crystal; system; theory; shortest bond from adsorbate C to surface Rh [Å]; shortest bond from adsorbate O to surface Rh [Å]; longest C-C bond length within the adsorbate [Å]; C-O bond length within the adsorbate [Å]
acac adsorbed on Rh(100); acac: acetylacetonate; rev-vdW-DF2; 2.17; 2.01; 1.51; 1.32